gallium selenide GaSe, isolated sheet by DFT-PBE → lowest optical phonon at the zone centre (negative if imaginary) 54.25 cm⁻¹
BaSrHfSnO6 (Pmmm, No. 47) by DFT-PBEsol (remark: without LO-TO splitting) → highest zone-center phonon 787 cm⁻¹
indium gallium aluminum nitride InGa3Al2N6 (Cm, No. 8), +2% uniaxial strain along [010] by DFT-PBEsol → hole mass (harmonic mean over directions) 0.517 m_e, energy relative to the unstrained cell 3.660 meV/atom, uniaxial stress, positive in tension 5.096 GPa
ordered HgS0.5Se0.5 (R-3m, No. 166), on the lattice of Pb2SSe by revPBE → density of states within about 0.2 eV of the Fermi level 0.581 states/eV per atom, mean Fermi velocity 3.714 10⁵ m/s
Pb2ZrTiO6 (R3m) by rSCAN (remark: doubtful: it includes the strain energy of another functional's geometry) → formation energy -2.69 eV per atom
ordered WS1.5Se0.5 (Pmm2, No. 25), -1% uniaxial strain along [001] by HSE06@PBE → calculated smallest direct gap 1.704 eV
ordered Cd0.5Zn0.5O (P3m1, No. 156) by PBE0 → calculated band gap 1.97 eV
chromium niobium sulfide CrNbS4 (Cmmm, No. 65), -2.25% biaxial strain in the (001) plane by DFT-PBEsol → density of states within about 0.2 eV of the Fermi level 0.512 states/eV per atom, spin polarisation near the Fermi level 21.42 %, largest spin moment on one atom 2.218 μB, energy relative to the unstrained cell 11.83 meV/atom, mean in-plane stress, positive in tension -4.549 GPa
hexagonal NiTe, -1% uniaxial strain along [0001] by DFT (LDA) (remark: without LO-TO splitting) → highest zone-center phonon 224 cm⁻¹
ZrSi3O8 (Fmm2) by DFT (r2SCAN) → density 2.052 g/cm³, mean distance to the nearest neighbour 1.638 Å, lattice constant a 5.447 Å, lattice constant b 12.93 Å, lattice constant c 13.96 Å, mean distance from the Zr site to its 4 nearest neighbours 1.943 Å
cobalt nickel silicide Co3NiSi8 (Cmmm, No. 65), at 5 GPa by DFT (r2SCAN) → density of states within about 0.4 eV of the Fermi level 0.233 states/eV per atom
ordered Cd0.25Zn0.75S0.25Se0.75 (R3m, No. 160) by DFT-PBEsol → hole mass (harmonic mean over directions) 0.243 m_e, shear modulus (Hill average) 24.92 GPa, Young's modulus (Hill average) 66.20 GPa, elastic constant C11 103.4 GPa, elastic constant C12 46.29 GPa
ordered Sn0.25Si0.25Ge0.5 (P3m1, No. 156) by DFT-PBE → formation energy 0.10 eV per atom
CsSn2PCl6 (P4/mmm, No. 123) by PET-OMAD-S (machine-learned potential) → bulk modulus 27 GPa
CoNi7Ge4Si4 (Pm, No. 6) by SevenNet-0 (machine-learned potential) → lowest optical phonon at the zone centre (negative if imaginary) 61.11 cm⁻¹
Sr4AuInN2 (Amm2), +3.6% uniaxial strain along [100], other dimensions held by DFT-PBEsol → density of states within about 0.2 eV of the Fermi level 0.259 states/eV per atom, energy relative to the unstrained cell 8.744 meV/atom, uniaxial stress, positive in tension 3.146 GPa
MnAu (Pm-3m) by DFT-PBEsol (remark: not the ground state) → bulk modulus 140 GPa
WMoS2Se2 (P-6m2) by GFN1-xTB (tight binding) → elastic constant C13 11.99 GPa, elastic constant C33 78.55 GPa, elastic constant C44 9.44 GPa, Poisson's ratio (Hill average) 0.266
intermetallic AuNi2 (I4/mmm, No. 139) by EAM (force field) → lowest optical phonon at the zone centre (negative if imaginary) 147.1 cm⁻¹
ordered Hg0.5Zn0.5S0.5Te0.5 (Pmm2, No. 25), -0.8% biaxial strain in the (001) plane by DFT-PBE → energy relative to the unstrained cell 0.648 meV/atom, mean in-plane stress, positive in tension -0.428 GPa
tantalum sulfide TaS2, isolated sheet, +3.2% biaxial strain in its plane by BLYP → work function 4.93 eV
MoReS2Se2 (P-6m2, No. 187), +1.5% biaxial strain in the (0001) plane, other dimensions held by DFT (LDA) → calculated band gap 0.00 eV
BeAu4O6 (R-3m) by DFT-PBE → electron effective mass 1.10 electron masses
ordered Sn0.25Ge0.75Se0.75Te0.25 (Pm, No. 6), -0.75% uniaxial strain along [010] by rev-vdW-DF2 → calculated band gap 0.47 eV